First-principles data

AgAl [R-3m] by EAM (force field) (remark: doubtful: it relaxed to a cell whose proportions differ from the given one's by over 8%) → volume 16.6 Å³ per atom
Li3Bi (trilithium bismuthide) [P63/mmc], point defect Sb(Bi), 1 in 6 by revPBE+D3(BJ) (remark: doubtful: it includes the strain energy of another functional's geometry) → substitution energy -0.41 eV
Mo2S2SeTe [P3m1], neutral point defect Se(Mo) (next to 3 S and 3 Te), 24-atom cell, from the pure elements by r²SCAN (remark: doubtful: it includes the strain energy of another functional's geometry) → formation energy E_f 4.89 eV
γ-indium(II) selenide [R3m], under -0.5% of biaxial strain in the (0001) plane by PBE+D3(BJ) → lattice constant a 4.018 angstrom, unit cell dimension c 25.00 angstrom [experiment: unstrained InSe (γ, R3m): a = 4.002, c = 24.961 Å (single crystal)]
niobium vanadium carbide NbVC [P3m1] by r²SCAN (remark: doubtful: the average over energy may be far from the value at the Fermi level itself, and can even change the other way) → average DOS within approximately ±0.4 eV of the Fermi level 0.506 states/eV per atom
hafnium zirconium tungsten nitride Hf2ZrW2N5 [Imm2] by PBEsol → average DOS within approximately ±0.4 eV of the Fermi level 0.322 states/eV per atom
WMoGe2Si2 [Cmmm], (010) facet, 4.0 Å film by PBE → surface energy γ 1.74 J m-2
rock-salt TaC [Fm-3m], (110) surface, 9.5 Å film by revPBE → work function 3.83 eV [experiment: TaC (Fm-3m): work function 3.7 eV (in vacuum, approximate)]
ScVGe2Si2 [Amm2] by MACE-MPA-0 (machine-learned potential) → volume 15.7 Å³ per atom
GeHf5N8 [Pm], neutral Hf interstitial, 28-atom cell by PBEsol → calculated maximum gap around the Fermi energy 1.376 eV, calculated occupied-unoccupied gap 0.000 eV
niobium rhenium silicide NbReSi4 [C2/m], (100) facet, 15.8 Å film by PBE → average DOS within approximately ±0.2 eV of the Fermi level 0.389 states/eV per atom
sodium tin phosphide NaSnP [P63mc], (11-20) facet, 5.9 Å film by PBE0@PBE → calculated lowest direct bandgap 2.170 eV